First-principles data

| Formula | Space group | Functional | in-plane ρλ product [10⁻¹⁶ Ω m²] | ρ0λ along c [10⁻¹⁶ Ω m²] |
|---|---|---|---|---|
| Ca2LaCu | P4mm | r2SCAN | 19.28 | 16.29 |